DFT-HSE06 gives a CaRuP(101) slab [P4/nmm] (10.4 Å thick) (remark: doubtful: it includes the strain energy of another functional's geometry) a surface energy γ of 1.08 J/m^2.
DFT-PBEsol gives a hydrogen atom occupying an oxygen lattice site (H_O) (2-fold site) in Ba3As2O8 [R-3m] (1 out of 16) (remark: doubtful: differences from other cells or methods may come from unequal k-meshes, smearings or other settings) a largest local magnetic moment (spin contribution) of 0.173 Bohr magnetons.
r²SCAN+SOC gives a germanium atom occupying a vanadium lattice site (Ge_V) in A15 V3Au [Pm-3n] (1 out of 24) a DOS near EF (about ±0.4 eV) of 1.216 states/eV per atom.
DFT-r2SCAN gives a neutral Ni vacancy in SrNi2Si2 [I4/mmm] (25-atom cell) a mean outward relaxation of the nearest neighbours around the defect of -0.191 angstrom and a max. displacement of host atoms of 0.257 angstrom.